compound; symmetry; functional; result
orthorhombic WO₂; No. 62; r2SCAN+U shifted to the HSE06 gap; "refractive index n along [100] at λ = 589 nm 4.17; RI at 589 nm (along b) 4.03; refractive index at 589 nm for light polarized along c 2.85"
BiAsTe3; P21/m; r2SCAN shifted to the HSE06 gap+SOC; "RI at 589 nm (along b) 4.95; refractive index (589 nm, 39° from c) 5.00; index of refraction at 30° to the a-axis for a wavelength of 589 nm 5.34"
Zr₃Hf₄; No. 176; r²SCAN; "Hf 5d partial density of states at the Fermi level per eV per Hf atom 0.59; Zr 4d partial density of states at the Fermi level per eV per Zr atom 0.68"
Sr₅GeSb₂; No. 62; r2SCAN+rVV10; "average Bader volume of Sr 23.0 Å3; average Bader volume of Ge 52.6 Å3; average Bader volume of Sb 58.2 Å3"